Compound  Functional  r(O···Si) of the scissile bond in the transition structure [Å]  TS imaginary mode frequency with a frozen slab (absolute value) [cm-1]  net Bader charge of the adsorbate at the transition state [e]  ΔZPE‡ (forward) [eV]
the reaction SiHOH* → OH* + SiH* on Si-terminated Mo5Si3(110)  rev-vdW-DF2  2.21  211  -0.59  -0.03